hydroxylated monoclinic HfO2(001), with 7.6 bridging OH per nm², surface Hf atom (bonded to 6 O, and to O of the adsorbate; 1.1 Å below the adsorbate-free surface's top heavy atom) beside intact adsorbed HCOOH, coverage 0.95 per nm² / PBEsol ΔSCF on r2SCAN+rVV10 geometries (remark: its lab check passed, but had no case like this; its calibration, in a metal, may not carry over; at best metastable, as a reacted form is lower; less sure for a transition metal in a compound) / Hf 4f7/2 core-level binding energy (CLBE, from the surface's pre-adsorption vacuum level, aligned to one measured peak) 21.11 eV